{"formula": "Cl-saturated Si(111) (one Cl bonded to each top Si atom) after 5.2 Cl per nm² has been adsorbed", "case": "removal of one surface atom as SiCl4(g), 1.15 nm^2 surface supercell", "xc": "HSE06//r²SCAN+rVV10", "remark": "not checked against measurements; a rebuilt layer, which a real surface needn't reach; an upper bound", "energy required for removal at the least strongly held site found, any ligands being taken from the surface [eV]": 2.14}